DFT results

Task: estimate the PET-OMat-S+D3(BJ) (machine-learned potential) result for trigonal Se (space group P3221) (-1.6% biaxial strain in the (10-10) plane) (remark: without LO-TO splitting).
Answer: highest zone-center phonon 211 cm⁻¹
As measured, unstrained Se (trigonal, P3121) has a highest zone-centre phonon of 237 cm⁻¹ (A1 Raman).